crystal  symmetry  system  functional  remark  result
Ag$_{2}$Sb$_{2}$Se$_{5}$S  Cm, #8  -  PBEsol  -  density of states within about 0.4 eV of the Fermi level 0.422 states/eV per atom; energy of mixing from AgSbSe3 and AgSbS3 in the C2/m structure 1.605 meV/atom
Sc$_{6}$Pd$_{5}$In  C2/m, #12  neutral vacant Pd site (site 3 of 3), 24-atom supercell  r2SCAN  -  density of states within about 0.4 eV of the Fermi level 0.668 states/eV per atom
MgLa$_{9}$Sn$_{2}$  P4/mmm, #123  -  r2SCAN  doubtful: the average over energy may be far from the value at the Fermi level itself, and can even change the other way  density of states within about 0.4 eV of the Fermi level 1.228 states/eV per atom
Ti$_{4}$NbMo$_{3}$C$_{4}$  R3m, #160  neutral Mo-on-Ti antisite (site 1 of 2), 24-atom supercell  OFR2  -  density of states within about 0.4 eV of the Fermi level 0.787 states/eV per atom
Zr$_{8}$N$_{2}$O  C2/m, #12  neutral vacant Zr site (12-fold site), 33-atom supercell  r2SCAN  -  density of states within about 0.4 eV of the Fermi level 0.616 states/eV per atom
Pd$_{3}$Te$_{4}$  C2/m, #12  Te-site Se (4-fold site), substitution level 1/16  PBEsol  -  density of states within about 0.4 eV of the Fermi level 0.500 states/eV per atom
WCo$_{4}$  I4/m, #87  -  PBEsol  -  density of states within about 0.4 eV of the Fermi level 1.327 states/eV per atom; spin polarisation near the Fermi level -17.74 %; largest spin moment on one atom 0.883 μB
RuNi$_{4}$Si$_{10}$  C2/m, #12  -  r2SCAN-L  -  density of states within about 0.4 eV of the Fermi level 0.260 states/eV per atom
TiIr$_{2}$  C2/m, #12  -  PBEsol  -  density of states within about 0.4 eV of the Fermi level 0.609 states/eV per atom
Mg$_{8}$Pt$_{2}$Bi$_{3}$  Cmmm, #65  -  HLE17  -  density of states within about 0.4 eV of the Fermi level 0.311 states/eV per atom
Y$_{5}$SnTe$_{4}$  I4/m, #87  neutral H interstitial defect, 30-atom supercell  HSE06  -  density of states within about 0.4 eV of the Fermi level 0.386 states/eV per atom
V$_{5}$W$_{4}$  P$\bar{3}$m1, #164  W-site Mo (next to 8 V), substitution level 1/16  PBEsol  -  density of states within about 0.4 eV of the Fermi level 0.969 states/eV per atom
SrRhCoSi$_{2}$  I$\bar{4}$m2, #119  -  LDA  -  density of states within about 0.4 eV of the Fermi level 0.477 states/eV per atom
LaYb$_{3}$S$_{6}$  P2$_{1}$/m, #11  S-site Cl (site 1 of 6), substitution level 1/24  r2SCAN  doubtful  density of states within about 0.4 eV of the Fermi level 3.438 states/eV per atom
Hf4ZrC5  I4/mmm  -  r2SCAN  -  density of states within about 0.4 eV of the Fermi level 0.118 states/eV per atom
ordered Sn$_{0.5}$Ge$_{0.25}$Si$_{0.25}$  Pm, #6  Sn-site Bi (site 4 of 6), substitution level 1/12  vdW-DF3-opt1  -  density of states within about 0.4 eV of the Fermi level 0.170 states/eV per atom
MgAu$_{6}$Zn$_{5}$  C2/m, #12  -  PBEsol  -  density of states within about 0.4 eV of the Fermi level 0.239 states/eV per atom
MoRh3Al2  P4/mmm  -  WC  -  density of states within about 0.4 eV of the Fermi level 0.455 states/eV per atom
Ru3Pt2  I4/mmm  -  LDA  -  density of states within about 0.4 eV of the Fermi level 1.102 states/eV per atom
MgAg$_{3}$Ga$_{3}$  R$\bar{3}$, #148  neutral native Mg interstitial, 28-atom supercell  BEEF-vdW  -  density of states within about 0.4 eV of the Fermi level 0.257 states/eV per atom
Hf$_{2}$NiSi$_{2}$  C2/m, #12  -  EV93  doubtful: the average over energy may be far from the value at the Fermi level itself, and can even change the other way  density of states within about 0.4 eV of the Fermi level 0.483 states/eV per atom
Rh  Fm-3m  -  vdW-DF3-opt2  -  density of states within about 0.4 eV of the Fermi level 1.408 states/eV per atom
CoPdNiSi$_{6}$  P3m1, #156  neutral Pd-on-Co antisite, 36-atom supercell  vdW-DF2  -  density of states within about 0.4 eV of the Fermi level 0.240 states/eV per atom
PdPtSb$_{2}$  P$\bar{3}$m1, #164  -  WC  -  density of states within about 0.4 eV of the Fermi level 0.509 states/eV per atom